Task: estimate the ωB97M-V//r2SCAN+rVV10 result for HfCp(NMe2)3 adsorbed on hydroxylated monoclinic ZrO2(-111), with 4.5 bridging OH per nm² (coverage 0.75 per nm², reacted: HfC11H24N3 (with H from the surface, on O)) (remark: not checked against measurements; other products may be lower).
Answer: reactive adsorption energy from the gas (negative if exothermic) -2.03 eV